Ni on Hf's site in monoclinic HfO2 (P21/c) (charge -1, spin 1/2, about C1 symmetry, nucleus: Ni with 6 O at 1.86 to 2.22 Å, part of the defect and with the most spin) was studied in r2SCAN on HSE06 geometries (remark: transition-metal guests' couplings missed their lab check; the ground state is unsure; much of the isotropic part may be the PAW potential's error; the orbital term is left out, and may be large), where its Fermi contact term for ⁶¹Ni equals 42.7 MHz.